Simulation summary

V5Cr3, thin film exposing the (110) face, about 8 Å thick, with Mo for the outermost Cr
functional: r2SCAN meta-GGA
remark: doubtful
density of states N(E) averaged over approximately EF ± 0.2 eV: 0.752 states/eV per atom